Computed values

compound & space group & system & functional & result \\
\hline
hexagonal CoAg & P$\bar{6}$m2 & - & PBEsol & density of states within about 0.2 eV of the Fermi energy 1.175 states/eV per atom; ⟨v$_{F}$⟩ 3.026 10⁵ m/s; spin polarization near E$_{F}$ -74.45 %; maximum local spin moment 1.806 Bohr magnetons \\
orthorhombic nickel germanide & Pnma & +3.38% shear strain between [100] and [010] & PBEsol & average nearest-neighbor distance 2.324 angstrom; minimum distance from Ni to its nearest neighbors 2.324 angstrom; distance from Ni to its farthest first-shell neighbor 2.771 angstrom \\